{"compound": "Re (0001) bonded to La₂SiO₅ (100)", "method": "r2SCAN+rVV10", "metal–substrate distance [Å]": 2.24}
{"compound": "Ag (111) bonded to CaCO₃ (101̄4)", "method": "r2SCAN+rVV10", "metal–substrate distance [Å]": 2.52}
{"compound": "V (110) bonded to polar orthorhombic hafnia-type ZrO₂ (210)", "method": "r2SCAN+rVV10", "metal–substrate distance [Å]": 1.32}
{"compound": "Nb (110) bonded to LaAlO₃ (101̄4)", "method": "r2SCAN+rVV10", "metal–substrate distance [Å]": 1.50}
{"compound": "Au(111) on Ga2O3(0001) (corundum structure)", "method": "r2SCAN+rVV10", "metal–substrate distance [Å]": 2.46}
{"compound": "CoAl (110) bonded to Sr-ended SrHfO₃ (101)", "method": "r2SCAN+rVV10", "metal–substrate distance [Å]": 2.38}
{"compound": "Ag (111) bonded to MgAl₂O₄ (001)", "method": "r2SCAN+rVV10", "metal–substrate distance [Å]": 2.70}
{"compound": "CuAu (101) bonded to α-cristobalite-type SiO₂ (001)", "method": "r2SCAN+rVV10", "metal–substrate distance [Å]": 1.10}
{"compound": "Ag (111) bonded to BaSO₄ (001)", "method": "r2SCAN+rVV10", "metal–substrate distance [Å]": 2.43}
{"compound": "Au (001) bonded to baddeleyite-type HfO₂ (001)", "method": "r2SCAN+rVV10", "metal–substrate distance [Å]": 2.05}
{"compound": "Pt (111) bonded to bixbyite-type In₂O₃ (110)", "method": "r2SCAN+rVV10", "metal–substrate distance [Å]": 2.00}
{"compound": "Ir(001) on Sr-ended SrHfO3(010) (orthorhombic perovskite structure)", "method": "r2SCAN+rVV10", "metal–substrate distance [Å]": 2.28}
{"compound": "Pt(111) on Bi2O3(−101) (bismite structure)", "method": "r2SCAN+rVV10", "metal–substrate distance [Å]": 2.11}
{"compound": "Cu (111) bonded to AlF₃ (101̄0)", "method": "r2SCAN+rVV10", "metal–substrate distance [Å]": 2.52}
{"compound": "Ni (111) bonded to LiGaO₂ (100)", "method": "r2SCAN+rVV10", "metal–substrate distance [Å]": 1.94}
{"compound": "Ni (111) bonded to tetragonal zirconia-type HfO₂ (101)", "method": "r2SCAN+rVV10", "metal–substrate distance [Å]": 1.64}
{"compound": "Rh (111) bonded to LiCl (001)", "method": "r2SCAN+rVV10", "metal–substrate distance [Å]": 2.69}
{"compound": "Co (0001) bonded to La₂SiO₅ (1̄01)", "method": "r2SCAN+rVV10", "metal–substrate distance [Å]": 1.76}
{"compound": "Au (001) bonded to Na₂O (110)", "method": "r2SCAN+rVV10", "metal–substrate distance [Å]": 2.42}
{"compound": "Bi (0001) bonded to TiO2-ended SrTiO₃ (001)", "method": "r2SCAN+rVV10", "metal–substrate distance [Å]": 3.03}
{"compound": "In (101) bonded to Ti-ended CaTiO₃ (010)", "method": "r2SCAN+rVV10", "metal–substrate distance [Å]": 2.45}
{"compound": "Ta(110) on YOF(0001) (rhombohedral oxyfluoride structure)", "method": "r2SCAN+rVV10", "metal–substrate distance [Å]": 2.32}
{"compound": "Ir (001) bonded to Bi₂O₃ (1̄01)", "method": "r2SCAN+rVV10", "metal–substrate distance [Å]": 2.05}
{"compound": "Sb (0001) bonded to quartz-type GeO₂ (0001)", "method": "r2SCAN+rVV10", "metal–substrate distance [Å]": 3.28}
{"compound": "Ga (010) bonded to Y₂O₃ (110)", "method": "r2SCAN+rVV10", "metal–substrate distance [Å]": 1.96}
{"compound": "Ta(110) on Ta2O5(100) (B-type pentoxide structure)", "method": "r2SCAN+rVV10", "metal–substrate distance [Å]": 1.58}
{"compound": "Rh (111) bonded to polar orthorhombic hafnia-type ZrO₂ (100)", "method": "r2SCAN+rVV10", "metal–substrate distance [Å]": 1.69}
{"compound": "Pd (111) bonded to polar orthorhombic hafnia-type HfO₂ (110)", "method": "r2SCAN+rVV10", "metal–substrate distance [Å]": 2.08}
{"compound": "Pt (001) bonded to La₂SiO₅ (1̄01)", "method": "r2SCAN+rVV10", "metal–substrate distance [Å]": 1.88}
{"compound": "Os (0001) bonded to La-ended La₂SiO₅ (010)", "method": "r2SCAN+rVV10", "metal–substrate distance [Å]": 2.09}
{"compound": "Sn (100) bonded to CaO (110)", "method": "r2SCAN+rVV10", "metal–substrate distance [Å]": 2.50}
{"compound": "Bi (0001) bonded to ZnO (112̄0)", "method": "r2SCAN+rVV10", "metal–substrate distance [Å]": 2.39}